Co24 Pt5 (I-43m)
functional: r2SCAN
magnetic moment: 1.61 μB per atom

La2FeAlO6 (R-3)
functional: r2SCAN+U
magnetic moment: 0.00 μB per atom

YbOSe (P4/nmm)
functional: r2SCAN
magnetic moment: 0.22 μB per atom

Cu2 O5 Se1 (C2/c)
functional: r2SCAN+U
magnetic moment: 0.00 μB per atom